TlAg2CaCl8 (P2/m) / r2SCAN+rVV10 / formation energy from the elements: -1.25 eV atom⁻¹
Pd7SnBi2As2 (I4/mmm) / r2SCAN / formation energy from the elements: -0.37 eV atom⁻¹
TaNb5C6 (C2/m) / r2SCAN / formation energy from the elements: -0.65 eV atom⁻¹
Y3NiIn3Sn2 (P-62m) / r2SCAN / formation energy from the elements: -0.64 eV atom⁻¹
Cs2YPuS4 (P2/m) / r2SCAN+rVV10 / formation energy from the elements: -2.06 eV atom⁻¹
Tl3LaTe2O9 (P63/mmc) / r2SCAN / formation energy from the elements: -1.51 eV atom⁻¹
Na2LaPaSe4 (P2/m) / r2SCAN+rVV10 / formation energy from the elements: -1.73 eV atom⁻¹
BaSc4In5 (P4/mmm) / r2SCAN / formation energy from the elements: -0.50 eV atom⁻¹
Yb2Cd(BO3)2 (C2/m) / r2SCAN / formation energy from the elements: -2.62 eV atom⁻¹
SrIrGaSn (R3m) / r2SCAN / formation energy from the elements: -0.57 eV atom⁻¹
Cu2NiBr8 (P-1) / r2SCAN+U+rVV10 / formation energy from the elements: -0.34 eV atom⁻¹
CmFePO (P4/nmm) / r2SCAN / formation energy from the elements: -1.96 eV atom⁻¹
CuFeAlO4 (C222_1) / r2SCAN+U / formation energy from the elements: -1.97 eV atom⁻¹
LiCu6Al (P-6m2) / r2SCAN / formation energy from the elements: -0.12 eV atom⁻¹
CaScNi2As2 (P6_3/mmc) / r2SCAN / formation energy from the elements: -0.98 eV atom⁻¹
Cs2RbSrF5 (Immm) / r2SCAN / formation energy from the elements: -3.25 eV atom⁻¹